{"formula": "hcp Ru (20-21)[1-210] symmetric tilt grain boundary containing H", "case": "one segregated atom for every 0.72 nm² of boundary", "xc": "r2SCAN", "remark": "this method missed its lab check", "segregation energy from an interstitial site in bulk Ru (negative if bound) (most stable site) [eV]": -0.25}
{"formula": "C at the coincidence interface of Ru(0001) with N-terminated TiN(111)", "case": "most stable interstitial site, one solute atom per 1.01 nm², matched at 16:13 surface cells, rotated by 13.9°, TiN strained by 0.3% and 0.3%", "xc": "r2SCAN", "remark": "not checked against measurements; an idealized interface, with no sites tried inside the TiN", "segregation energy from an interstitial site in bulk Ru (negative if bound) [eV]": -0.33}